{"compound": "hexagonal Dy1 S1", "space_group": "P6_3/mmc, No. 194", "method": "r2SCAN meta-GGA", "energy of formation [eV/atom]": -2.26}
{"compound": "KCuZrSe3", "space_group": "Cmcm", "system": "temperature: 300", "method": "r2SCAN meta-GGA", "lattice thermal conductivity in its best direction at 300 K by the Boltzmann equation in r2SCAN [W/(m K)]": 2.36, "mean lattice thermal conductivity with one isotope of each element at 300 K by the Boltzmann equation in r2SCAN [W/(m K)]": 1.65, "share of the heat-carrying phonons' scattering that is by four-phonon collisions at 300 K by the Boltzmann equation in r2SCAN [%]": 12.9, "free path beyond which half of the heat is carried at 300 K by the Boltzmann equation in r2SCAN [nm]": 10.1, "lattice thermal conductivity along a at 300 K by the Boltzmann equation in r2SCAN [W/(m K)]": 2.36, "lattice thermal conductivity along b at 300 K by the Boltzmann equation in r2SCAN [W/(m K)]": 0.54}
{"compound": "anti-CdCl2-type Y2C", "method": "rev-vdW-DF2", "density [g/cm³]": 4.67}
{"compound": "cubic Au3 Dy3 Sb4", "space_group": "I-43d, No. 220", "method": "r2SCAN meta-GGA", "energy of formation [eV/atom]": -0.94}
{"compound": "PrRhSi2", "space_group": "Cmcm", "system": "(001) surface", "method": "r2SCAN meta-GGA", "surface energy [J/m2]": 1.34}
{"compound": "Mn2TiO4", "space_group": "P4322", "system": "element: Mn", "method": "PBEsol+U+V (U and V by linear response)", "largest moment of an atom by PBEsol+U+V [μB]": 4.20}
{"compound": "(001)-oriented monoclinic O1 Sc4 surface", "space_group": "P2/m, No. 10", "method": "r2SCAN meta-GGA", "surface energy [J/m2]": 1.28}
{"compound": "tetragonal Al2 Ge1 Se1", "space_group": "I-42d, No. 122", "method": "HSE06 hybrid DFT", "calculated least direct gap [eV]": 1.99, "calculated band gap with spin-orbit coupling [eV]": 1.78}
{"compound": "(01-12)-oriented rhombohedral Br6 Mg1 Rb4 surface", "space_group": "R-3c, No. 167", "method": "r2SCAN+rVV10", "surface energy [J/m2]": 0.30}
{"compound": "InAl3As4", "space_group": "P-43m", "method": "HSE06 hybrid DFT", "calculated least direct gap [eV]": 2.18, "density [g/cm³]": 4.26, "energy above competing phases [meV/atom]": 12}
{"compound": "cubic B1 Rh3 Sn1", "space_group": "Pm-3m, No. 221", "method": "r2SCAN meta-GGA", "bulk modulus [GPa]": 216}
{"compound": "rhombohedral B1 In7 P8 S8 Zn8", "space_group": "R3m, No. 160", "method": "B3LYP", "density [g/cm³]": 4.18, "energy above competing phases [meV/atom]": 113}
{"compound": "rhombohedral Fe8 Ga1 Hf3", "space_group": "R3m, No. 160", "method": "r2SCAN meta-GGA", "density [g/cm³]": 10.40, "energy above competing phases [meV/atom]": 37, "cohesive energy [eV/atom]": 5.14, "states at Fermi level [per eV per atom]": 0.52}
{"compound": "(11-23)-oriented rhombohedral Au6 Sn1 Zn8 surface", "space_group": "R-3, No. 148", "method": "BEEF-vdW, on RPBE's structures", "adsorption energy of OH by BEEF-vdW [eV]": 0.18, "adsorption energy of Cl by BEEF-vdW [eV]": -0.79, "adsorption energy of Cl less that of OH by BEEF-vdW [eV]": -0.97}
{"compound": "La3Sb5O12", "space_group": "I-43m", "system": "Zn on Sb's site", "method": "r2SCAN, against HSE06's band edges", "defect's donor level, below the conduction-band bottom [eV]": 3.35, "defect's acceptor level, above the valence-band top [eV]": 0.96, "defect's deepest level, from the nearer band edge [eV]": 0.96}
{"compound": "tetragonal Hg1 Ti1", "space_group": "P4/mmm, No. 123", "method": "revTPSS", "energy of formation [eV/atom]": -0.15}
{"compound": "tetragonal Be1 Se2 Zn1", "space_group": "P-4m2, No. 115", "method": "r2SCAN+rVV10", "shear modulus [GPa]": 40, "Young's modulus [GPa]": 102}
{"compound": "Sc3Ni2Ir", "space_group": "P-3m1", "method": "r2SCAN+rVV10", "calculated band gap [eV]": 0.00}
{"compound": "hexagonal Al1 Sc2", "space_group": "P6_3/mmc, No. 194", "method": "r2SCAN meta-GGA", "shear modulus [GPa]": 52, "Young's modulus [GPa]": 125}
{"compound": "alpha-PbO2-type GeO2", "space_group": "Pbcn", "method": "r2SCAN+rVV10", "elongation of the equilibrium shape": 1.028, "flatness of the equilibrium shape": 1.12, "share of the equilibrium shape on its main form of face [%]": 30, "mean surface energy of the equilibrium shape [J/m²]": 1.70, "formation energy of a 5 nm particle [eV per atom]": -1.749, "sphericity of the equilibrium shape": 0.96}
{"compound": "cubic F1 Sc1", "space_group": "Fm-3m, No. 225", "system": "ISPIN = 1", "method": "r2SCAN meta-GGA", "density [g/cm³]": 3.92, "cohesive energy [eV/atom]": 4.37, "states at Fermi level [per eV per atom]": 1.488}
{"compound": "trigonal Be35 O36 Re1", "space_group": "P3m1, No. 156", "method": "r2SCAN meta-GGA", "density [g/cm³]": 3.50, "cohesive energy [eV/atom]": 6.18}
{"compound": "YZr3N4", "space_group": "Cmmm", "method": "r2SCAN meta-GGA", "mean surface energy of the equilibrium shape [J/m²]": 1.466, "flatness of the equilibrium shape": 1, "elongation of the equilibrium shape": 1, "sphericity of the equilibrium shape": 0.81, "formation energy of a 5 nm particle [eV per atom]": -1.770}
{"compound": "calcite-type CdCO3", "method": "r2SCAN meta-GGA", "density [g/cm³]": 4.98, "cohesive energy [eV/atom]": 4.95, "measured": "density = 5.03 g/cm³ (otavite)"}